| crystal | case | theory | remark | E_bulk(parent crystal, same strain) − E_bulk(monoclinic P21/c, unstrained) [meV per cation] |
|---|---|---|---|---|
| a free-standing (110) film of 6 cation layers cut from tetragonal (P42/nmc) ZrO2 | indexed on a 3.6 × 3.6 × 5.2 Å cell, at -1.5% biaxial strain, bare | HSE06 on r2SCAN+rVV10 geometries | not checked against measurements | 111.4 |
| free-standing (110) slab of tetragonal (P42/nmc) Hf0.5Zr0.5O2 with 6 cation layers | indexed on a 3.6 × 3.6 × 5.2 Å cell, Hf and Zr in alternate planes, at +1.5% biaxial strain, bare, held to its symmetry | LDA on r2SCAN+rVV10 geometries | not checked against measurements | 133.1 |
| a free-standing (111) film of 5 cation layers cut from cubic (Fm-3m) HfO2 | at -1.5% biaxial strain, bare, held to its symmetry | LDA on r2SCAN+rVV10 geometries | not checked against measurements | 166.2 |